DFT results

formula; system; theory; remark; result
Sc5Si3/Ge (111) stack; -; r2SCAN with HSE06 band edges; -; "electron barrier 0.32 eV; hole barrier 0.33 eV"
Fm-3m Rh(110) on P3121 Te(10-10); -; r2SCAN+rVV10; this method failed a lab check: work of separation; work of separation 2.90 J/m²
TiC(111)/4H-SiC(000-1) interface with interstitial chlorine; 3.05 x 10^14 cm^-2; DFT-HSE06; "a lone dopant may differ; an idealized interface; the same calculation in r2SCAN failed its lab check on Si and Ge"; "segregation energy (from the interior of 4H-SiC) -3.87 eV; segregation energy (from the interior of TiC) 0.03 eV; partition energy (inside TiC less inside 4H-SiC) -3.90 eV; shift of the electron barrier (doped less clean) 0.34 eV"
largely disordered Hf3Au/a-Al2O3 gate stack, with 7 interfacial O atoms per nm²; -; DFT-r2SCAN; "a learned potential made the glass; this method failed its lab check"; effective work function 3.339 eV
Cr(110) on CaWO4(001) (scheelite structure); -; r2SCAN+rVV10; this method failed a lab check: a work of adhesion's change between two substrates; "work of separation 1.54 J/m²; work of adhesion (at most twice the metal's surface energy) 1.54 J/m²; contact angle 121 degrees"
cubic V3Si (110)/γ′-Cu3Al (100) stack; -; r2SCAN+rVV10; -; "work of separation 3.76 J/m²; shortest distance across 2.42 Å; contact potential -1.10 eV"
F-43m InAs(110) on P-4m2 AlInAs2(100) [zincblende (110)], fit 3; -; r2SCAN+rVV10; this method missed its lab check; "valence offset (film less substrate) 0.16 eV; conduction offset (film less substrate) -0.94 eV"
amorphous Zn0.6Hf0.4O1.4 on GaN; -; r2SCAN with hybrid band edges; a learned potential made the glass; hole barrier 0.688 eV
tetragonal Zr3Te (101)/cubic Li2Se (110) stack; -; r2SCAN+rVV10; this method failed a lab check: work of separation; work of separation 0.90 J/m²
cubic AlP (110)/tetragonal ZnSiAs2 (110) heterointerface, coincidence cell 2; -; r2SCAN+rVV10 with dielectric-dependent hybrid r2SCAN band edges; this method missed its lab check; "valence offset (film less substrate) -1.03 eV; conduction offset (film less substrate) -0.25 eV"
Pd3Sn on AlAs(110); -; DFT-r2SCAN; -; interface energy 0.56 J/m²
Ti2N on InAlP2(001); -; DFT-r2SCAN; -; interface energy 0.56 J/m²
tetragonal PrSF (001)/tetragonal BaCu2O2 (001) stack; -; r2SCAN+rVV10; -; "work of separation 1.22 J/m²; shortest distance across 2.17 Å; interface dipole 2.63 eV"
GaAs0.1875Sb0.8125/GaSb on InAs(001); -; HSE06+SOC; -; "electron barrier from the first layer into the second 0.245 eV; hole barrier from the first layer into the second -0.057 eV; computed first layer's gap 0.422 eV; computed second layer's gap 0.610 eV"
D022 NbGa3 (001)/rhombohedral KPrS2 (10-14) stack; -; r2SCAN+rVV10; -; "shortest distance across 2.80 Å; interface dipole 1.22 eV"
YNi3/GaN (0001) stack; -; r2SCAN with HSE06 band edges; this method failed its lab check; "electron barrier 1.52 eV; hole barrier 1.63 eV"